gas-phase reaction Mo(cyclo[CH2CHCHCHCHCHCH])(CO)2 + HOSiH2OSiH2OH → MoH(cyclo[CH2CHCHCHCHCHCH])(OSiH2OSiH2OH)(CO)2, second reactant: a molecular model of a pair of neighbouring silanols; surface modeled: silica | ωB97X-D3(BJ) | Hirshfeld stockholder charge of the first reactant's molybdenum atom 0.37 e | H–O bond length (reacting bond, second reactant) 0.97 Å | MBO of the reacting H–O bond in reactant 2 0.93